Calculated properties

| Crystal | Case | Functional | Remark | Harmonic wavenumber [cm⁻¹] |
|---|---|---|---|---|
| monoclinic HfO₂ | Hᵢ-Ca_Hf complex, charge -1, C1 symmetry, local vibrational mode: the highest of 3, mainly a stretch of O-H | HSE06 at r²SCAN's lattice | rough, as the stretch pulls hard on its neighbours | 3296 |
| β-Si₃N₄(0001) covered with NH₂ (6.0 nm⁻²) and NH (6.0 nm⁻²) | loss peak (mostly the N-H stretch of hydrogen-bonded NH2 bonded to two Si) in the infrared difference spectrum (after less before, reacting groups only, field normal to the surface, 20 cm-1 line width) of the step N-MoF5* + NH3 → N-MoF4(NH2)* + HF (earlier: MoF6 binds at N-H and loses F as HF; one surface proton had also moved), in-plane cell area of 1.5 nm² | r²SCAN+rVV10 | such values missed their lab check in r2SCAN+rVV10; the product may have lower forms | 3002 |